Calculated properties

Formula  Space group  System  Theory  Remark  Result
Pb6SeTe5  Pmmm  neutral Pb vacancy (site 2 of 4), 24-atom cell  LDA  -  theoretical largest spacing between adjacent energy levels near the Fermi level 0.582 eV; theoretical energy gap between occupied and unoccupied states 0.000 eV
Al5 Ni1  #164  -  PBEsol  -  formation energy -0.15 eV/atom
B1 O2 Se1 Y1  #36  (100)-oriented surface, 8.4 Å slab  LDA  -  electron affinity 2.85 eV
Co3 Rh2 Ru3  #25  -  r2SCAN  -  electronic DOS in a window of about ±0.4 eV centered on the Fermi energy 1.052 states/eV per atom; DOS spin polarization near E$_{F}$ -7.46 %; largest local spin magnetic moment μ$_{spin}$ 1.997 μB; mixing enthalpy with respect to Pmm2 Ru$_{3}$Rh$_{5}$ and Pmm2 Ru$_{3}$Co$_{5}$ 11.79 meV atom⁻¹
Fe4 Ge6 Hf1  #121  -  LDA  doubtful: it includes the strain energy of another functional's geometry  formation energy -0.41 eV/atom
Mg3YCu8  P1  neutral Mg-on-Cu antisite (site 1 of 4), 36-atom cell  HSE06  -  electronic DOS in a window of about ±0.4 eV centered on the Fermi energy 0.377 states/eV per atom
Ag1 Al1 Zr1  #107  -  r²SCAN+SOC  -  V/N 18.2 A^3/atom
ZrMoN  P4/nmm  -  PBEsol  -  bulk modulus K 263 GPa
Al1 Au2 Ca1  #166  (11$\bar{2}$0)-oriented surface, 8.9 Å slab  HSE06  -  theoretical bandgap 0.00 eV
Ba2 Li1 N4 Re1  #11  $\mathrm{Pb_{Ba}}$ (4-fold site), 1 out of 8  r²SCAN+rVV10  -  theoretical largest spacing between adjacent energy levels near the Fermi level 2.252 eV; theoretical energy gap between occupied and unoccupied states 2.252 eV
CaCu2Al2  P4/nmm  (100) surface, 6.2 Å film  LDA  doubtful: it includes the strain energy of another functional's geometry  surface energy 1.29 J m⁻²
ScNi4As2  P42/mnm  neutral As vacancy, 28-atom cell  PBEsol+DMFT  -  largest paramagnetic-state d-shell local moment at long times 0.118 μB; maximum instantaneous local moment of a d shell 1.011 μB
Ag2 Be1 Si1 Te4  #82  -  HSE06  -  theoretical largest spacing between adjacent energy levels near the Fermi level 1.773 eV; theoretical energy gap between occupied and unoccupied states 1.773 eV
Al6 Co2 Ni3 Pt1  -  thin (100)-oriented layer, ~12 Å slab cut parallel to {102} of the tetragonal parent structure, with Ir occupying the outermost Co sites  HSE12  -  electronic DOS in a window of about ±0.2 eV centered on the Fermi energy 0.248 states/eV per atom; DOS spin polarization near E$_{F}$ 0.57 %; largest local spin magnetic moment μ$_{spin}$ 1.499 μB
Cd2 S4 Se1 Zn3  #1  -  PBEsol  -  mixing enthalpy with respect to I$\bar{4}$ Cd$_{5}$S$_{4}$Se and I$\bar{4}$ Zn$_{5}$S$_{4}$Se 6.349 meV atom⁻¹; m$_{h}$* (harmonic average over directions) 0.298 m_0
C1 Sb2 Sc4  #139  neutral $\mathrm{V_{Sc}}$ (10-fold site), 35-atom host supercell, chemical potentials taken from the elemental phases  r2SCAN  -  ΔE$_{f}$ 1.34 eV
ordered CdS$_{0.6}$Te$_{0.4}$  #160  -  PBEsol  -  C$_{44}$ 12.91 GPa; VRH Poisson's ratio 0.362; polycrystalline P-wave velocity 3.631 km/s; shear sound speed (polycrystalline) 1.687 km/s; Debye characteristic temperature from elastic data 185.8 K
GeBi4STe6  P-3m1  Se substituting for Te (site 3 of 3), 1 in 18  HSE06  doubtful: it includes the strain energy of another functional's geometry  ΔE$_{sub}$ -0.17 eV
LaPtGa3  I4mm  (100) surface, 4.3 Å film  HSE06  -  theoretical bandgap 0.00 eV
F4 Li1 Mn1  #14  (010)-oriented surface, 9.3 Å slab  LDA+U  doubtful: it includes the strain energy of another functional's geometry  surface energy 0.66 J m⁻²
Be1 Na1 P1  #194  (11$\bar{2}$0)-oriented surface, 3.7 Å slab  PBEsol  -  theoretical direct band gap 2.025 eV
Hf5 Pd3  #123  (110)-oriented surface, 6.9 Å slab  HSE06  -  electron work function 3.79 eV
Co4 Ge4 Sc1 Sn2  #121  (001)-oriented surface, 8.3 Å slab  PBEsol  -  electronic DOS in a window of about ±0.2 eV centered on the Fermi energy 0.609 states/eV per atom
Pd4 Ti1  #87  neutral $\mathrm{V_{Ti}}$, 30-atom supercell  HISS  -  electronic DOS in a window of about ±0.4 eV centered on the Fermi energy 0.512 states/eV per atom
Mn2GeI6  P-31m  neutral Cu interstitial, 27-atom cell  LDA  not the ground state  total magnetic moment per cell 29 μB; largest local spin magnetic moment μ$_{spin}$ 4.186 μB
Ge1 Ni1 Rh2  #225  -  MACE-MPA-0 (machine-learned potential)  -  VRH shear modulus G 37.23 GPa; polycrystalline Young's modulus (Hill) 105.9 GPa; C$_{11}$ 236.4 GPa; C$_{12}$ 223.0 GPa; C$_{44}$ 94.30 GPa; VRH Poisson's ratio 0.422
Ni2 Pd1 Si4  #166  (10$\bar{1}$1)-oriented surface, 12.6 Å slab  PBEsol  -  electronic DOS in a window of about ±0.2 eV centered on the Fermi energy 0.387 states/eV per atom
P1 Si1 Ta1  -  thin (100)-oriented layer, thickness t ≈ 8 Å (ordered-cell indices), V substitution at the outermost Ta sites  r2SCAN  -  magnetic moment 0.16 μB per atom
Mg2 S4 Se1 Zn3  #119  -  HSE06  -  a-axis length 3.933 angstrom; cell length c 28.01 angstrom; calculated density 3.465 g cm⁻³; average nearest-neighbor distance 2.399 angstrom; minimum nearest-neighbour distance 2.365 angstrom
BaZnO2  P3121  -  HSE06  -  VRH shear modulus G 37.17 GPa; polycrystalline Young's modulus (Hill) 98.23 GPa; C$_{11}$ 140.6 GPa; C$_{12}$ 73.30 GPa; C$_{13}$ 66.34 GPa; C$_{33}$ 132.6 GPa
Cu2ZrSSeTe  C2/m  -  PET-OMAD-S+D3(BJ) (machine-learned potential)  -  bulk modulus K 51 GPa
Au1 La2 Rh2  #10  -  BLYP  -  electronic DOS in a window of about ±0.4 eV centered on the Fermi energy 0.616 states/eV per atom